Computed values

Task: estimate the harmonic transition-state theory on optB88-vdW//rev-vdW-DF2 result for CH2C(CH2)NC(CH2)N* decomposition to CH2C(CH2)N* + CH2CN* on an Ni-terminated δ-Ni2Si(100) slab with axes labelled so that b < a < c (remark: the same calculation in rev-vdW-DF2 missed its lab check on barriers).
Answer: log10 of the forward rate constant in s⁻¹ (200 °C) 3.2, log10 of the forward rate constant in s⁻¹ (300 °C) 5.1, log10 of the forward rate constant in s⁻¹ (400 °C) 6.5 and log10 of the backward rate constant in s⁻¹ (300 °C, per site at unit coverages) -0.9

Q: What does r²SCAN+rVV10 give for HfI4 adsorbed on a full inhibitor layer of butanethiol (bound by BuSH → C4H9S* + ½ H2; 6.1 per nm²), less one molecule per cell, on Cu(111) (clean surface) (1.48 nm² of surface per supercell) (remark: not checked against measurements)?
A: The molecular adsorption energy (negative if bound) is -0.66 eV.

Task: estimate the B2GP-PLYP-D3(BJ)//ωB97X-D3(BJ) result for the gas-phase dissociative ionization e⁻ + Al(OEt)3 → Al(OEt)2 + OEt⁺ (rearranged) + 2 e⁻ (remark: not checked against measurements).
Answer: thermochemical threshold energy at 0 K 11.20 eV

Task: estimate the r²SCAN result for an O atom (of a hydroxyl; neighbours Ga at 1.93 Å (which has 5 O), In at 2.08 Å (6 O); H at 0.979 Å; 0.98 Å from the defect) at interstitial H (charge -1; as a hydroxyl; nearest metals Ga at 2.4 Å, In at 2.7 Å, In at 2.9 Å, Zn at 2.9 Å and In at 3.1 Å) in amorphous In-Ga-Zn-O (In:Ga:Zn = 2:1:1) (remark: not checked against measurements; a learned potential made the glass; the structure isn't a minimum in HSE06; it may ionize in a larger cell; metals trap two of the electrons, and in HSE06 such forms are almost never as stable as charge +1; includes a lasting rearrangement of the glass; without the cell's charged background, about 0.2 eV higher per unit of positive charge; with the core hole its sign may differ).
Answer: initial-state O 1s binding-energy shift (relative to its element's mean in the defect-free film) 0.22 eV and initial-state O 1s binding-energy shift (relative to the same atom without the defect) 0.75 eV

Task: estimate the r²SCAN+rVV10 result for the removal of one surface atom as H2O(g) on initially bare α-Al2O3(0001) slab carrying 7.3 adsorbed HCl per nm² (periodic surface cell, 1.37 nm² in area) (remark: not checked against measurements; a rebuilt layer, which a real surface needn't reach; an upper bound).
Answer: removal energy (at the easiest site found, with any ligands taken from the surface) 2.26 eV

Q: What does transition-state theory on optB88-vdW//r²SCAN+rVV10 give for bis(cyclopentadienyl)dihydridomolybdenum adsorbed on a full inhibitor layer of (dimethylamino)trimethylsilane (bound by SiMe3(NMe2) + H* → SiC3H9* + C2H7N; 2.8 per nm²), less one molecule per cell, on amorphous SiO2 with 4.1 OH per nm² (1.45 nm² cell) (remark: not checked against measurements; one patch of a glass that a learned potential made; the slab has a lower form; with estimated vibrations)?
A: The Arrhenius activation energy of molecular desorption (250 °C) is 0.82 eV, the log10 of the rate constant of molecular desorption in s⁻¹ (150 °C) is 7.3, the log10 of the rate constant of molecular desorption in s⁻¹ (250 °C) is 9.2 and the log10 of the rate constant of molecular desorption in s⁻¹ (350 °C) is 10.4.

Q: What does r²SCAN give for interstitial H in amorphous In-Ga-Zn-O with an In:Ga:Zn atomic ratio of 3:2:1 (remark: a learned potential made the glass; not checked against measurements; the RPA puts such levels lower in energy; some of its traps are shallow in r2SCAN, and may ionise in a larger cell)?
A: The standard deviation over samples of the transition level (+1/-1, between each charge's most stable site) is 0.15 eV.

Task: estimate the r²SCAN+rVV10 result for a gain peak (mostly the O-H stretch of hydrogen-bonded OH bonded to two Hf; the higher in wavenumber of 2 such) in the infrared difference spectrum (after less before, reacting groups only, field normal to the surface, 20 cm-1 line width) of the step O-H* + Hf(OMe)4 → O-Hf(OMe)3* + MeOH on hydroxylated monoclinic HfO2(-111) with terminal and bridging OH densities of 2.3 and 2.3 nm⁻² respectively (computational cell 1.3 nm² in area) (remark: not checked against measurements; the product may have lower forms).
Answer: infrared intensity gained (per cell, as that of one line of the same height) 32 km/mol

Task: estimate the RPBE result for interstitial O at the coincidence interface of B20 CoSi(001) with bcc Ta(110) (Γ = 1/1.15 atoms/nm², 6:15 interface supercell, twisted by 1°, Ta lattice strained 2.7% and -3.2%) (remark: not checked against measurements; an idealized interface, with no sites tried inside the Ta; the interface was relaxed in a higher electronic state).
Answer: segregation energy from an interstitial site in bulk CoSi (negative if bound) (most stable site) -4.81 eV

Q: What does r²SCAN+rVV10 give for AlN (wurtzite, overall cation-site occupancy: Mg 12.5%, Zr 12.5%, dopants only in every other basal plane) (σ = 0, Al36Mg6Zr6N48 supercell) (remark: this method missed its lab check)?
A: The electromechanical coupling kt² is 10.2 %.

Task: estimate the B2GP-PLYP-D3(BJ)//ωB97X-D3(BJ) result for the gas-phase dissociation C2F5CH=CH2 → CH2CHCF2 + CF3 (parent molecule: 3,3,4,4,4-pentafluoro-1-butene) (remark: not checked against measurements).
Answer: bond dissociation energy at 0 K 3.50 eV

Task: estimate the RPBE//rev-vdW-DF2 result for Al(CH3CH(CH2)CH3)I* → AlI* + CH3CH(CH2)CH3* on the Al-terminated γ-TiAl(110) surface (remark: this method puts whole depositions too far uphill).
Answer: reaction energy (each species adsorbed separately) 0.19 eV

Task: estimate the ωB97M-V//ωB97X-D3(BJ) result for the gas-phase dissociation Si(tBu)F2 → SiF2 + tBu (remark: not checked against measurements).
Answer: bond dissociation energy at 0 K 1.24 eV

Task: estimate the r²SCAN on r²SCAN+rVV10 geometries result for the 180° domain wall on (010) in polar orthorhombic (Pca21) Hf0.929Si0.071O2 (with the tetragonal pattern reversed and the polar layers in register, which is locally Pbca, one random arrangement of 168 sites) (remark: not checked against measurements).
Answer: wall energy 32 mJ/m²

Q: What does scalar-relativistic r²SCAN give for a single gas-phase pair of neutral Li and Al atoms (lowest-lying state found, measured from the free-atom dissociation limit) (remark: not checked against measurements)?
A: The interaction energy (0.6 Å apart) is 88.52 eV, the interaction energy (0.7 Å apart) is 53.86 eV, the interaction energy (0.8 Å apart) is 34.15 eV, the interaction energy (0.9 Å apart) is 22.66 eV, the interaction energy (1 Å apart) is 15.70 eV and the interaction energy (1.1 Å apart) is 11.26 eV.

Q: What does r²SCAN give for polar orthorhombic (Pca21) Hf0.5Zr0.5O2 with Gd on 6.25% of the cation sites, Ti on 3.12% of the cation sites and compensating vacancies on 1.56% of the O sites (stress-free, one quasi-random Zr15Hf14Gd2TiO63 cell, uniform polarization reversal with oxygen crossing the cation planes, through Pbcm) (remark: the same calculation in r2SCAN+rVV10 missed its lab check; real films switch at far lower fields)?
A: The intrinsic coercive field from the path's steepest slope (forward) is 15.6 MV/cm and the intrinsic coercive field from the path's steepest slope (backward) is 18.4 MV/cm.